Computed values

Compound & Case & Method & Remark & Energy change from the stoichiometric interface (relative to N2 and O2 at 0 K, uncorrected) [eV per N replaced] \\
\hline
wurtzite Al$_{0.67}$Sc$_{0.33}$N(0001) film sandwiched between two Al(111) electrodes under short-circuit boundary conditions & 8 cation planes thick, ordered alloy with zigzag chains of the rarer cation, fcc Al strained to fit the film, abrupt single-domain model, with 1/3 N removed and 1/3 O added for each outermost cation at its top interface, polarized toward the top interface & PBEsol on r2SCAN+rVV10 geometries & not checked against measurements; an electrode reconstructed; an electrode reconstructed in the reference capacitor; includes any change in the interface's reconstruction & -2.47 \\